First-principles data

We ran LDA on ordered W0.8Mo0.2N (P-6m2) and found that its density of states within about 0.2 eV of the Fermi level is 0.515 states/eV per atom. When AlCu2Ag (F-43m) (pressurized to 6 GPa) is calculated with r²SCAN, the density of states within about 0.2 eV of the Fermi level is 0.251 states/eV per atom and the mean Fermi velocity is 13.05 10⁵ m/s.